DFT results

When neutral Ru(Ga) in tetragonal RuPtGa2 in P4/mmm, tetragonal (pure-element reservoirs, 32-atom supercell) is calculated with PET-OMAD-S (machine-learned potential), the energy of formation is 2.18 eV.